Computed values

crystal	space group	system	theory	result
Ti4Co3IrBi4	P-43m, cubic	-	mBJ	median of the optical transition energies 2.621 eV
InAl2GaAs2P2	Cm, monoclinic	-	GGA-PBEsol	median of the optical transition energies 4.070 eV
zinc silicon diphosphide	Pna2_1, orthorhombic	-1.5% uniaxial strain along [100]	GGA-PBEsol	median of the optical transition energies 4.288 eV; total energy per atom referenced to zero strain 1.997 meV per atom; uniaxial normal stress (compression negative) -2.205 GPa
BaLi4Sb2	R-3m, rhombohedral	+6.75% shear strain between [0001] and [11-20]	r²SCAN	median of the optical transition energies 3.687 eV; total energy per atom referenced to zero strain 6.782 meV per atom; shear stress component 1.266 GPa
Pb3Cl2Br4	P-3m1, trigonal	on the lattice of Sn3Cl2Br4	r²SCAN+rVV10	median of the optical transition energies 5.953 eV
cubic lead titanium oxide	Pm-3m, cubic	-	GGA-PBEsol	median of the optical transition energies 5.050 eV
Cu2InAlSe4	C2, monoclinic	-	GGA-PBEsol	median of the optical transition energies 3.705 eV; energy relative to the ordered I-42m structure -0.861 meV per atom
strontium metatantalate	P4/mmm, tetragonal	+1% biaxial strain in the (001) plane	HSE06+BSE	median of the optical transition energies 6.419 eV
Sr2ZrTiO6	P4/mmm, tetragonal	-	GGA-PBEsol	median of the optical transition energies 6.822 eV
Hg4Se3S	Cc, monoclinic	-	r²SCAN+D3(BJ)	median of the optical transition energies 4.205 eV; energy relative to the ordered Pm structure -0.393 meV per atom
lutetium(III) oxide	Cmcm, orthorhombic	-1% biaxial strain in the (010) plane	GGA-PBEsol	median of the optical transition energies 8.664 eV; total energy per atom referenced to zero strain 2.897 meV per atom; average in-plane stress (tensile positive) -3.372 GPa
Sc2Ge2O5	P-3m1, trigonal	-	SG4	median of the optical transition energies 4.524 eV
Mg2Cd2ZnSe5	Imm2	on the lattice of Mg2Cd2ZnS5	r²SCAN	median of the optical transition energies 6.533 eV
HfV2WO10	P4, tetragonal	at 2.5 GPa	GGA-PBEsol	median of the optical transition energies 5.356 eV
ST12 elemental silicon	-	-	optPBE-vdW	median of the optical transition energies 2.918 eV
2H-WTe2	P63/mmc	at 2 GPa	LDA	median of the optical transition energies 3.308 eV
silver(I) phosphate	P-43n, cubic	-0.8% uniaxial strain along [001]	r²SCAN	median of the optical transition energies 8.301 eV; total energy per atom referenced to zero strain 0.209 meV per atom; uniaxial normal stress (compression negative) -0.505 GPa
LiNbCoAl	F-43m	-2.4% uniaxial strain along [110]	mBJ	median of the optical transition energies 2.098 eV
Cs2MgCdAg2S4	C222	-	MGGAC	median of the optical transition energies 6.736 eV
calcium dihydride	P4_2/mnm, tetragonal	-	OFR2	median of the optical transition energies 6.750 eV; relative total energy (P63/mmc phase taken as zero) 75.67 meV per atom
B3N2P	Fmm2, orthorhombic	-	rev-vdW-DF2	median of the optical transition energies 4.238 eV
Sn3HfS3Se5	P3m1	-1% biaxial strain in the (0001) plane	rev-vdW-DF2	median of the optical transition energies 3.883 eV; total energy per atom referenced to zero strain 2.150 meV per atom; average in-plane stress (tensile positive) -1.361 GPa
CN2OSe2	P212121	-	rev-vdW-DF2	median of the optical transition energies 4.908 eV
mercuric telluride	P3_221, trigonal	-3.6% uniaxial strain along [0001]	LAK	median of the optical transition energies 3.355 eV; total energy per atom referenced to zero strain 3.155 meV per atom; uniaxial normal stress (compression negative) -0.686 GPa
Pd2SnS6	C2/m, monoclinic	-	LDA	median of the optical transition energies 2.053 eV
Na2HI	P4/mmm, tetragonal	-	HSE06+BSE	median of the optical transition energies 4.571 eV
ZnGa2S2TeSe	P1, triclinic	+1.6% uniaxial strain along [001]	r²SCAN	median of the optical transition energies 5.520 eV; total energy per atom referenced to zero strain 1.441 meV per atom; uniaxial normal stress (compression negative) 1.264 GPa
delafossite silver aluminum oxide	R-3m, rhombohedral	-	SCAN	median of the optical transition energies 5.293 eV
BeCu2F4	I-42m, tetragonal	-	r²SCAN	median of the optical transition energies 7.704 eV
Sc2In2P3F3	C2, monoclinic	-	GGA-PBEsol	median of the optical transition energies 2.941 eV
Hf2ZrSnO8	P-42m	-	mBEEF	median of the optical transition energies 8.998 eV
calcium fluoride hydride	P-43m, cubic	-	WC	median of the optical transition energies 8.330 eV